crystal & space group & system & theory & result \\
\hline
Zn4Mg2Se5Te & P3m1 & - & PBEsol & mean electron mass 0.12 m_e \\
TaNiSi & F-43m & at 10 GPa & r2SCAN & phonon-limited resistivity at 300 K 71.7 μΩ cm \\
Fe3Ge & Fm-3m & +3% biaxial strain in the (110) plane & HISS & computed band gap 0.00 eV \\
CaLaGa4 & Imm2 & - & r²SCAN+SOC & volume 22.1 Å³/atom \\